DFT results

## model structure 3 for the SiO2-on-Si(001) system, added F atom (bonded to 1 Si at 1.61 Å; 0.7 Å into the amorphous SiO2 from the interface) at a Si dangling bond (backed by three Si) with added F (charge 0; 0.1 Å into the Si from the interface) in a stack
HSE06 ΔSCF results
remark: atoms' shifts narrowly missed their lab check; one small model of the interface
EB(F 1s) relative to the Si VBM, calibrated with one experimental line: 684.99 eV

## cubic LiAl (lithium aluminide) in Fd-3m, no. 227, aluminum self-interstitial
PBEsol results
remark: the same calculation in r2SCAN missed its lab check on diffusion in compounds; its lowest form is Al on Li's site plus Li interstitial
E_mig: 0.21 eV
transition-state energy referenced to the unreconstructed defect: 0.08 eV